Q: What does r2SCAN+rVV10 with HSE06 band edges give for a film of MgRh2O4(111) on InGaO3(0001)?
A: The valence band offset of MgRh2O4 with respect to InGaO3 is 1.23 eV and the conduction band offset of MgRh2O4 with respect to InGaO3 is 1.05 eV.

Q: What does r2SCAN+rVV10 with HSE06 band edges give for a film of Na2Se(111) on tetragonal BaTiO3(100), lattice match 2?
A: The valence band offset of Na2Se with respect to BaTiO3 is 1.90 eV and the conduction band offset of Na2Se with respect to BaTiO3 is 1.56 eV.

Q: What does r2SCAN+rVV10 with HSE06 band edges give for a film of trigonal La2O3(0001) on Ag2O(100)?
A: The valence band offset of La2O3 with respect to Ag2O is -0.236 eV and the conduction band offset of La2O3 with respect to Ag2O is 4.01 eV.

Q: What does r2SCAN+rVV10 with HSE06 band edges give for a film of MnPS3(001) on 4H SiC(0001)A?
A: The valence band offset of MnPS3 with respect to SiC is 0.100 eV and the conduction band offset of MnPS3 with respect to SiC is -0.0541 eV.

Q: What does r2SCAN+rVV10 with HSE06 band edges give for a film of Ba3SiO5(001) on Y3TaO7(010), lattice match 2?
A: The valence band offset of Ba3SiO5 with respect to Y3TaO7 is 1.09 eV and the conduction band offset of Ba3SiO5 with respect to Y3TaO7 is 0.959 eV.

Q: What does r2SCAN+rVV10 with HSE06 band edges give for a film of Cu2O(110) on ZnSnSb2(100)?
A: The valence band offset of Cu2O with respect to ZnSnSb2 is -0.692 eV and the conduction band offset of Cu2O with respect to ZnSnSb2 is 0.898 eV.

Q: What does r2SCAN+rVV10 with HSE06 band edges give for I41/amd ThCl4(101) on Fm-3m Mg2Sn(110)?
A: The valence band offset of ThCl4 with respect to Mg2Sn is -4.81 eV and the conduction band offset of ThCl4 with respect to Mg2Sn is 0.232 eV.

Q: What does r2SCAN+rVV10 with HSE06 band edges give for a film of Bi2Al4O9(100) on MgAl2O4(110)?
A: The valence band offset of Bi2Al4O9 with respect to MgAl2O4 is 0.988 eV and the conduction band offset of Bi2Al4O9 with respect to MgAl2O4 is -2.42 eV.

Task: estimate the r2SCAN+rVV10 with HSE06 band edges result for a film of MgCN2(01-12) on NaF(100).
Answer: valence band offset of MgCN2 with respect to NaF 3.82 eV and conduction band offset of MgCN2 with respect to NaF 0.0143 eV

Q: What does r2SCAN+rVV10 with HSE06 band edges give for P-4m2 HgCdTe2(001) [zincblende (100)] on P42/mnm MgTa2O6(100)?
A: The valence band offset of HgCdTe2 with respect to MgTa2O6 is 3.39 eV and the conduction band offset of HgCdTe2 with respect to MgTa2O6 is -0.617 eV.

Task: estimate the r2SCAN+rVV10 with HSE06 band edges result for R-3m Ba3V2O8(0001) on R-3m RbDyO2(0001) (remark: 4f levels left out).
Answer: valence band offset of Ba3V2O8 with respect to RbDyO2 -2.41 eV and conduction band offset of Ba3V2O8 with respect to RbDyO2 -2.10 eV

Q: What does r2SCAN+rVV10 with HSE06 band edges give for F-43m NbFeSb(110) on P-3m1 SrMg2Bi2(0001)?
A: The valence band offset of NbFeSb with respect to SrMg2Bi2 is -0.549 eV and the conduction band offset of NbFeSb with respect to SrMg2Bi2 is 0.142 eV.

Q: What does r2SCAN+rVV10 with HSE06 band edges give for a film of In2Si2O7(110) on FeAs2(010)?
A: The valence band offset of In2Si2O7 with respect to FeAs2 is -3.08 eV and the conduction band offset of In2Si2O7 with respect to FeAs2 is 0.374 eV.

Task: estimate the r2SCAN+rVV10 with HSE06 band edges result for a film of CuAlS2(110) on CaF2(110).
Answer: valence band offset of CuAlS2 with respect to CaF2 4.73 eV and conduction band offset of CuAlS2 with respect to CaF2 -1.63 eV

Q: What does r2SCAN+rVV10 with HSE06 band edges give for a film of MgO(100) on PrOBr(001) (remark: 4f levels left out)?
A: The valence band offset of MgO with respect to PrOBr is 1.66 eV and the conduction band offset of MgO with respect to PrOBr is 2.98 eV.

Q: What does r2SCAN+rVV10 with HSE06 band edges give for a film of RbDyO2(10-14) on CuGaS2(110) (remark: 4f levels left out)?
A: The valence band offset of RbDyO2 with respect to CuGaS2 is -0.863 eV and the conduction band offset of RbDyO2 with respect to CuGaS2 is 1.99 eV.